Calculated properties

- NaCdVO4 (space group Cmcm), (110) surface, ending in O over V, Na and 2 O: r²SCAN outward relaxation of surface O atoms relative to the slab center -0.23 Å
- tetragonal Er2Mg2Ru(103) (space group I4/mmm, tetragonal), outermost layer Mg, subsurface Er: r²SCAN outward relaxation of surface Mg atoms relative to the slab center -0.05 Å
- ZrPt (space group Pm-3m), (110) surface, ending in ZrPt over ZrPt: r²SCAN outward relaxation of surface Zr atoms relative to the slab center 0.14 Å, outward relaxation of surface Pt atoms relative to the slab center -0.19 Å
- monoclinic Sr2Cu2ZrSe5(10-1) (space group C2/m, monoclinic), outermost layer Cu, subsurface Se: r²SCAN outward relaxation of surface Cu atoms relative to the slab center -0.42 Å
- Ni3Sn-type LaAl3 (space group P63/mmc), (0001) surface, ending in LaAl3 over LaAl3: r²SCAN outward relaxation of surface La atoms relative to the slab center -0.07 Å, outward relaxation of surface Al atoms relative to the slab center -0.10 Å
- TaRu3 (space group R-3m), (0001) surface, ending in 3 Ru over Ta: r²SCAN outward relaxation of surface Ru atoms relative to the slab center -0.07 Å
- TaFeGe (space group Pnma), (101) surface, ending in TaGe over Ta: r²SCAN outward relaxation of surface Ta atoms relative to the slab center -0.44 Å, outward relaxation of surface Ge atoms relative to the slab center 0.28 Å
- L21 Cu2ZrIn(111), outermost layer a half layer of In, subsurface Cu: r²SCAN outward relaxation of surface In atoms relative to the slab center -0.19 Å
- tetragonal GdCuAs2(100) (space group P4/nmm, tetragonal), outermost layer GdCuAs2, subsurface GdCuAs2: r²SCAN outward relaxation of surface Gd atoms relative to the slab center -0.18 Å, outward relaxation of surface Cu atoms relative to the slab center -0.36 Å
- cubic Mg6Ga2N(111) (space group Fm-3m, cubic), outermost layer Mg3Ga, subsurface N: r²SCAN outward relaxation of surface Mg atoms relative to the slab center -0.01 Å, outward relaxation of surface Ga atoms relative to the slab center 0.11 Å
- tetragonal SrSnP(110) (space group P4/nmm, tetragonal), outermost layer SrSnP, subsurface SrSnP: r2SCAN+rVV10 outward relaxation of surface Sr atoms relative to the slab center -0.04 Å, outward relaxation of surface Sn atoms relative to the slab center -0.15 Å, outward relaxation of surface P atoms relative to the slab center 0.04 Å
- tetragonal ZnIn2SnSb4(101) (space group I-42m, tetragonal), outermost layer a half layer of Zn, subsurface Sb: r2SCAN+rVV10 outward relaxation of surface Zn atoms relative to the slab center -1.10 Å
- hexagonal NiSe(10-10) (space group P6_3/mmc, hexagonal), outermost layer Se, subsurface 2 Ni: r²SCAN outward relaxation of surface Se atoms relative to the slab center -0.04 Å
- ScHf3S6 (space group C2/m), (10-1) surface, ending in ScHf3S6 over ScHf3S6: r²SCAN outward relaxation of surface Sc atoms relative to the slab center -0.14 Å, outward relaxation of surface Hf atoms relative to the slab center -0.24 Å
- alpha-LaB3O6(110), outermost layer O, subsurface O and B: r²SCAN outward relaxation of surface O atoms relative to the slab center -0.04 Å
- tetragonal Pd5AlGe(001) (space group P4/mmm, tetragonal), outermost layer a half layer of Ge, subsurface 2 Pd: r²SCAN outward relaxation of surface Ge atoms relative to the slab center -0.35 Å
- rhombohedral Mg2NiCu3(10-11) (space group R-3m, rhombohedral), outermost layer a half layer of Cu, subsurface Mg: r²SCAN outward relaxation of surface Cu atoms relative to the slab center -0.07 Å
- tetragonal Al2IrO6(110) (space group P4_2/mnm, tetragonal), outermost layer O (out of 3 O), subsurface 2 O (out of 3 O) and Al4Ir2O6: r²SCAN outward relaxation of surface O atoms relative to the slab center 0.00 Å
- Ruddlesden–Popper Sr2FeO3F(001), outermost layer F, subsurface Sr: r2SCAN+U outward relaxation of surface F atoms relative to the slab center -0.09 Å
- hexagonal TmNi2Al3(10-10) (space group P6/mmm, hexagonal), outermost layer a half layer of Al, subsurface Ni: r²SCAN outward relaxation of surface Al atoms relative to the slab center -0.10 Å
- tetradymite-type Sb2Te2Se(01-111), outermost layer Te, subsurface Sb: r2SCAN+rVV10 outward relaxation of surface Te atoms relative to the slab center -0.05 Å
- tetragonal Hf2Pd(101) (space group I4/mmm, tetragonal), outermost layer a half layer of Pd, subsurface Hf: r²SCAN outward relaxation of surface Pd atoms relative to the slab center -0.20 Å
- tetragonal LaAgTiO4(101) (space group P4/nmm, tetragonal), outermost layer O, subsurface La: r²SCAN outward relaxation of surface O atoms relative to the slab center -0.06 Å
- monoclinic FeNi(001) (space group C2/m, monoclinic), outermost layer Ni, subsurface Fe: r²SCAN outward relaxation of surface Ni atoms relative to the slab center -0.09 Å
- D023 TiAl3(101) (space group I4/mmm, tetragonal), outermost layer a half layer of Al, subsurface Al, Al and Ti: r²SCAN outward relaxation of surface Al atoms relative to the slab center 0.05 Å
- orthorhombic Ag2Ti2P2S11(001) (space group Pnma, orthorhombic), outermost layer 3 S, subsurface 2 Ti: r2SCAN+rVV10 outward relaxation of surface S atoms relative to the slab center 0.00 Å
- MgPt5As (space group P4/mmm), (101) surface, ending in half a plane of Pt over Pt and Pt: r²SCAN outward relaxation of surface Pt atoms relative to the slab center -0.28 Å
- tetragonal BaAgSeF(101) (space group P4/nmm, tetragonal), outermost layer Ba, subsurface AgF: r²SCAN outward relaxation of surface Ba atoms relative to the slab center -0.22 Å
- tetragonal CaFePN(001) (space group P4/nmm, tetragonal), outermost layer CaN, subsurface P: r²SCAN outward relaxation of surface Ca atoms relative to the slab center -0.06 Å, outward relaxation of surface N atoms relative to the slab center 0.00 Å
- BaMoO4 (space group I41/amd), (100) surface, ending in O over BaMoO2: r²SCAN outward relaxation of surface O atoms relative to the slab center -0.08 Å
- orthorhombic K3AuSn4(100) (space group Pmmn, orthorhombic), outermost layer Sn, subsurface K3AuSn2: r²SCAN outward relaxation of surface Sn atoms relative to the slab center -0.09 Å
- cubic SnF3(100) (space group Fm-3m, cubic), outermost layer F, subsurface Sn2F4: r²SCAN outward relaxation of surface F atoms relative to the slab center -0.28 Å